* In3GaPAs3 in Pmm2, no. 25, +0.75% strain applied along the [100] axis: PET-OMat-S (machine-learned potential) volume 27.5 Å³/atom
* Pt3NiSi4 in Pm, no. 6: PBEsol lattice constant a 5.437 angstrom, unit-cell edge length b 3.547 angstrom, lattice constant c 5.867 angstrom, calculated density 11.10 g cm⁻³, nearest-neighbor distance averaged over all atoms 2.371 angstrom, β angle of the conventional unit cell 90.20 degrees
* InGa2BP4 in P3m1, no. 156, P3m1 ordered phase, 10% dissimilar pairs: GFN1-xTB (tight binding) volume 20.6 Å³/atom
* TaW in Cmmm, no. 65: PBE volume 17.0 Å³/atom
* HfTa2C2Si in P3m1, no. 156: PBE density of electronic states g(E) within roughly 0.2 eV on either side of the Fermi level 0.414 states/eV per atom
* Pb5SSe4 in I4/mmm: PBE mh* (harmonic average over directions) 0.116 m_e
* SrZrCO in P3m1, no. 156: PBEsol mh* (harmonic average over directions) 1.548 m_e
* LiAgCl2 in R-3m, no. 166: PBEsol E_f -1.09 eV atom⁻¹
* Ge3Br2I4 in P-3m1, no. 164: rSCAN mh* (harmonic average over directions) 1.375 m_e
* Hg2CrO4, 2D form, constrained to the Hg2MoO4 lattice: r²SCAN (remark: doubtful) theoretical band gap 2.12 eV
* LuTaO4 in P-4m2, no. 115, under 15 GPa pressure: PBEsol theoretical lowest direct band-gap energy E_dir 2.601 eV
* CsMnAs in P4/nmm, no. 129: PBE net spin moment 0.00 μ_B/atom
* ordered PtGe0.5Si0.5 in Cm, no. 8: PET-OMat-S (machine-learned potential) volume 16.1 Å³/atom
* Bi2FeAlO6 in R3, no. 146, (0001)-plane biaxial strain: +2%: mBJ (remark: not the ground state) largest local magnetic moment (spin contribution) 4.122 μB
* Pd3Ta in I4/mmm, no. 139, constrained to the Pd3Cu lattice: PBE density of electronic states g(E) within roughly 0.2 eV on either side of the Fermi level 0.329 states/eV per atom, average electron speed at the Fermi level 5.651 10⁵ m/s
* TiNbMoSi6 in P2, no. 3: PBE density of electronic states g(E) within roughly 0.2 eV on either side of the Fermi level 0.334 states/eV per atom